{"compound": "MoSi2-type Zr2Pd", "space_group": "I4/mmm, tetragonal", "method": "WC", "electronic density of states near the Fermi level (within about 0.2 eV) [states/eV per atom]": 0.714, "⟨vF⟩ [10⁵ m/s]": 4.101}
{"compound": "Mn4GaSn intermetallic", "space_group": "Cmmm, orthorhombic", "method": "r2SCAN", "electronic density of states near the Fermi level (within about 0.2 eV) [states/eV per atom]": 0.922}
{"compound": "Co3Mo2Al", "space_group": "P4/mmm", "method": "WC", "electronic density of states near the Fermi level (within about 0.2 eV) [states/eV per atom]": 0.490}
{"compound": "Co4Pt5In intermetallic", "space_group": "P4/mmm, tetragonal", "method": "HSE06", "electronic density of states near the Fermi level (within about 0.2 eV) [states/eV per atom]": 0.314, "spin polarization near EF [%]": -29.12, "maximum site-projected spin moment [μ_B]": 2.408}
{"compound": "Al7Mn2 intermetallic", "space_group": "C2/m, monoclinic", "method": "PBEsol", "electronic density of states near the Fermi level (within about 0.2 eV) [states/eV per atom]": 0.405, "spin polarization near EF [%]": -10.48, "maximum site-projected spin moment [μ_B]": 1.594}
{"compound": "RuCu3Al5 intermetallic", "space_group": "I-4m2, tetragonal", "system": "-1.2% strain applied along the [100] axis", "method": "r2SCAN", "electronic density of states near the Fermi level (within about 0.2 eV) [states/eV per atom]": 0.440, "strain energy Es [meV/atom]": 0.914, "applied uniaxial stress (σ > 0 for tension) [GPa]": -1.422}
{"compound": "Co3PtNi2 intermetallic", "space_group": "P2/m, monoclinic", "system": "+2.25% strain applied along the [010] axis", "method": "LDA", "electronic density of states near the Fermi level (within about 0.2 eV) [states/eV per atom]": 1.268, "spin polarization near EF [%]": -70.78, "maximum site-projected spin moment [μ_B]": 1.674}
{"compound": "titanium cobalt palladium silicide TiCo2PdSi5", "space_group": "P3m1, trigonal", "method": "r2SCAN", "electronic density of states near the Fermi level (within about 0.2 eV) [states/eV per atom]": 0.417}
{"compound": "Cu4Zn5 intermetallic", "space_group": "I4/mmm, tetragonal", "system": "(001) plane strained biaxially by +2%", "method": "vdW-DF-C09", "electronic density of states near the Fermi level (within about 0.2 eV) [states/eV per atom]": 0.232}
{"compound": "Mg2Sc2Ti", "space_group": "I4/mmm", "method": "PBEsol", "electronic density of states near the Fermi level (within about 0.2 eV) [states/eV per atom]": 0.870, "Voigt–Reuss–Hill shear modulus [GPa]": 34.49, "Hill-averaged Young's modulus [GPa]": 85.83, "elastic constant C11 [GPa]": 113.3, "elastic constant C12 [GPa]": 11.22, "elastic constant C13 [GPa]": 43.51}
{"compound": "Ni6ZnSn", "space_group": "P-6m2", "method": "PBEsol", "electronic density of states near the Fermi level (within about 0.2 eV) [states/eV per atom]": 1.131, "spin polarization near EF [%]": -35.52, "maximum site-projected spin moment [μ_B]": 0.170}
{"compound": "BaCoZnAl intermetallic", "space_group": "R3m, rhombohedral", "method": "HSE06", "electronic density of states near the Fermi level (within about 0.2 eV) [states/eV per atom]": 0.612, "⟨vF⟩ [10⁵ m/s]": 4.756}